DFT results

MgTi2Nb in P4/mmm, (110) surface, 7.0 Å film
functional: r2SCAN+SOC
E_surf: 1.8 J/m2

orthorhombic YWN3(100) in Ama2, 3.7 Å film
functional: r2SCAN+SOC
remark: doubtful: it includes the strain energy of another functional's geometry
E_surf: 1.3 J/m2

rhombohedral RbErO2(11-20) in R-3m, 3.4 Å film
functional: r2SCAN+SOC
remark: doubtful: it includes the strain energy of another functional's geometry
E_surf: 0.5 J/m2

Ta2WMo8 in C2/m, (001) surface, 6.8 Å film
functional: HSE06 hybrid DFT
remark: doubtful: it includes the strain energy of another functional's geometry
E_surf: 3.6 J/m2

YB4 in P4/mbm, (101) surface, 5.2 Å film
functional: optB88-vdW
remark: doubtful: it includes the strain energy of another functional's geometry
E_surf: 2.6 J/m2

tetragonal Mg4HfAg5(101) in P4/mmm, 6.3 Å film
functional: r2SCAN meta-GGA
E_surf: 1.2 J/m2

orthorhombic Cd2OS(110) in Cmc21, 7.0 Å film
functional: PET-MAD-S 1.6 (machine-learned potential)
remark: doubtful: the cells may differ in a second way, such as a distortion that only some of them made, so their differences needn't come from the stated change
E_surf: 0.4 J/m2

tetragonal Ba2InO3Cl(100) in P4/nmm, 10.5 Å film
functional: r2SCAN meta-GGA
E_surf: 0.8 J/m2

orthorhombic Na5InO4(100) in Pmmn, 11.0 Å film
functional: r2SCAN meta-GGA
E_surf: 0.9 J/m2

tetragonal CrFe2Rh(100) in I4/mmm, 5.4 Å film
functional: DFT (PBEsol)
remark: doubtful
E_surf: 2.9 J/m2

rhombohedral Ag2Cu7(11-20) in R-3, 4.6 Å film
functional: PET-OMat-S (machine-learned potential)
E_surf: 1.3 J/m2

Nb3TiC2Ge2 in P3m1, (11-20) surface, 4.7 Å film
functional: HSE12s
remark: doubtful: it includes the strain energy of another functional's geometry
E_surf: 2.4 J/m2

orthorhombic RbKAuAs(110) in Ama2, 4.9 Å film
functional: r2SCAN meta-GGA
remark: doubtful: it includes the strain energy of another functional's geometry
E_surf: 0.4 J/m2

IrBiO4 in P21/c, (001) surface, 7.3 Å film
functional: MACE-MPA-0 (machine-learned potential)
E_surf: 0.6 J/m2

monoclinic Au5Zn2(110) in C2/c, 9.1 Å film
functional: PET-OMAD-S (machine-learned potential)
E_surf: 1.0 J/m2

cubic GdCu2In(110) in Fm-3m, 7.0 Å film
functional: r2SCAN meta-GGA
remark: doubtful: it includes the strain energy of another functional's geometry
E_surf: 1.2 J/m2

monoclinic La2Ru2Ga2C(010) in C2/m, 10.6 Å film
functional: DFT (PBEsol)
E_surf: 1.7 J/m2

SrLaAuSTe2 in Cmcm, (010) surface, 14.4 Å film
functional: r2SCAN+SOC
remark: doubtful: it includes the strain energy of another functional's geometry
E_surf: 0.6 J/m2

RbHgBiBr6 in P312, (11-20) surface, 3.7 Å film
functional: mBEEF
remark: doubtful: it includes the strain energy of another functional's geometry
E_surf: 0.1 J/m2

orthorhombic Ti2Pd3(100) in Cmcm, 14.1 Å film
functional: r2SCAN meta-GGA
E_surf: 2.0 J/m2

tetragonal HfPd4Zn5(110) in P4/mmm, 8.7 Å film
functional: HSE12
remark: doubtful: it includes the strain energy of another functional's geometry
E_surf: 1.4 J/m2

tetragonal AmOCl(100) in P4/nmm, 5.9 Å film
functional: DFT (PBEsol)
E_surf: 0.8 J/m2

tetragonal CaTiIr2Ge(100) in I-4m2, 8.1 Å film
functional: r2SCAN+D3(BJ)+SOC
E_surf: 1.8 J/m2

tetragonal Ti4NbRu5(110) in P4/mmm, 6.5 Å film
functional: BLYP
remark: doubtful: it includes the strain energy of another functional's geometry
E_surf: 1.9 J/m2

tetragonal SrCrNiP2(100) in I-4m2, 7.6 Å film
functional: HSE06 hybrid DFT
remark: doubtful: it includes the strain energy of another functional's geometry
E_surf: 1.4 J/m2

tetragonal Mg2AuGaSe4(100) in I-42m, 14.8 Å film
functional: PET-OMat-S (machine-learned potential)
E_surf: 0.4 J/m2

cubic YAuCuIn(110) in F-43m, 7.1 Å film
functional: PET-MAD-S 1.6 (machine-learned potential)
E_surf: 1.1 J/m2

triclinic H2InPO5(100) in P-1, 10.4 Å film
functional: rMS-RPBEl
remark: doubtful: it includes the strain energy of another functional's geometry
E_surf: 0.8 J/m2

orthorhombic LiO3(100) in Imm2, 6.8 Å film
functional: r2SCAN meta-GGA
E_surf: 0.4 J/m2

orthorhombic AgCuIn2Bi2(110) in F222, 4.8 Å film
functional: HSE06 hybrid DFT
remark: doubtful: it includes the strain energy of another functional's geometry
E_surf: 0.3 J/m2

cubic MgS2(001) in Pa-3, 12.1 Å film
functional: DFT (PBEsol)
E_surf: 0.5 J/m2

orthorhombic Co6Ga5Al(010) in Cmmm, 6.0 Å film
functional: HSE06 hybrid DFT
remark: doubtful: it includes the strain energy of another functional's geometry
E_surf: 1.8 J/m2